krauskopfite (BaSi2O4(OH)2·2H2O), (100) face, H-terminated, with half a plane of O2H2 and OH beneath by DFT-r2SCAN → displacement of surface hydrogen atoms away from the middle of the slab -0.74 Å
(100)-oriented Zr4CuP surface (space group P4/mcc), Cu-terminated, with Zr beneath by DFT-r2SCAN → E_vac − E_F 3.91 eV
(V0.75Fe0.25)2O3 (space group C2/c), chemically disordered alloy by r²SCAN+U → mixing enthalpy ΔH_mix 12.5 meV atom⁻¹, interaction parameter of mixing Ω_mix 0.167 eV per shared site, spin magnetisation per atom 0.00 μB/atom, density 4.98 g/cm3, V/V_Vegard − 1 0.2 %
Mg2ZnS3 (space group Cc), europium on the zinc site, growth conditions giving the lowest defect formation energy by r²SCAN with HSE06 band edges → formation energy in the +1 charge state with the Fermi level at the valence band maximum 0.16 eV, formation energy in the 0 charge state with the Fermi level at the valence band maximum 1.44 eV, formation energy in the -1 charge state with the Fermi level at the valence band maximum 5.99 eV